Computed values

Ga2WN4 [R-3]
functional: r2SCAN+rVV10
density: 6.61 g/cm³
energy above competing phases: 118 meV/atom
cohesive energy: 5.32 eV/atom